compound	system	method	remark	result
reaction Rh(cyclo[CH2CH2CHCHCH2CHCHCH])(acac)* → Rh(acac)* + cyclo[CH2CH2CHCHCH2CHCHCH]* on Rh(111)	acac: acetylacetonate	RPBE//rev-vdW-DF2	this method puts whole depositions too far uphill	ΔrE for separately adsorbed species 0.11 eV
the reaction MoCp2* + O* → Mo(Cp)* + cyclo[CH(O)CHCHCHCH]* on Mo(110)	-	RPBE//rev-vdW-DF2	this method puts whole depositions too far uphill	ΔrE for separately adsorbed species 1.80 eV
amorphous SiBCN with 8 at.% H (Si28B24N54C8H10 model)	reaction B-N + HF → B-F + H-N of one molecule with one B-N bond, at one 1.46 Å bond picked as typical, with the attacked B bonded to 3 N, and the leaving N to 1 B and 2 Si at angles of 81° and 83° to the bond	rev-vdW-DF2 on r2SCAN+rVV10 geometries	the same calculation in r2SCAN+rVV10 missed its lab check on reaction energies; the glass is a bond-switching model; other bonds change too; this glass's gap and easiest reactions may be those of defects	energy change on reaction, starting from the free gas and the gas-free glass (negative when favoured) -1.06 eV
the reaction SiH3OC(CH3)(CHC(CH3)(O))* → SiH2OC(CH3)(CHC(CH3)(O))* + H* on Si-terminated IrSi(011) (axes b < a < c)	-	RPBE//rev-vdW-DF2	not checked against measurements; a lower, chelated state may have been missed	ΔrE for separately adsorbed species -2.11 eV